Simulation summary

| Crystal | Symmetry | System | Functional | Remark | Result |
|---|---|---|---|---|---|
| alpha-Al$_{2}$O$_{3}$ | R-3c, no. 167 | carbon-zirconium pair ($\mathrm{C_{Al}}$–$\mathrm{Zr_{Al}}$), charge +1, spin 1/2, about C3 symmetry, nucleus: O with 1 C at 1.39 Å and 3 Al at 1.96 to 2.21 Å, 1.39 Å from the atom with the most spin, mean of 3 alike | HSE | this charge is never the stable one | smallest-magnitude principal value of the ¹⁷O hyperfine tensor -22.1 MHz; principal component of A(¹⁷O) with the second-largest magnitude -24.4 MHz; principal component of A(¹⁷O) with the largest absolute value -61.4 MHz; core-polarisation term of the isotropic ¹⁷O HFCC 7.29 MHz |
| hafnon (HfO$_{4}$Si) | - | aluminum-hydrogen pair ($\mathrm{Al_{Si}}$–$\mathrm{H_{i}}$), charge +1, spin 1/2, about C1 symmetry, nucleus: O with 1 Si at 1.63 Å and 2 Hf at 2.11 to 2.31 Å, 2.83 Å from the atom with the most spin | PBEsol on HSE06 geometries | - | ¹⁷O isotropic hyperfine coupling constant -2.03 MHz; ¹⁷O anisotropic HFCC A$_{aniso}$ (A∥ = A$_{iso}$ + 2A_aniso) -5.62 MHz; local spin population from Voronoi analysis 0.035 electrons |
| wet-chemical scission of the organosilicate low-k model compound Si(CH$_{3}$)(OH)$_{2}$–OSi(OH)$_{3}$ at its Si–O bond by F⁻ plus NH$_{4}$⁺ in aqueous medium | - | 3 further explicit waters, etchant at 1 mol/L, its parts already together, associative path | ωB97M-V/C-PCM//B3LYP-D4 | this method missed its lab check | free energy of activation ΔG$_{act}$ (25 °C, max. rise from reactants or any prior minimum) 59.3 kJ mol⁻¹; log10(k$_{Eyring}$/s⁻¹) per bond at 25 °C with 1 mol/L pre-associated etchant 2.4 |
| monoclinic Ga$_{2}$O$_{3}$ | - | substitutional gold on the gallium site ($\mathrm{Au_{Ga}}$), octahedral Ga site, neutral | GGA-PBEsol | - | Au self-force constant along the softest principal axis 15.0 eV/Å²; on-site IFC of Au (intermediate axis) 36.1 eV/Å²; largest eigenvalue of the on-site force-constant matrix of Au 38.1 eV/Å² |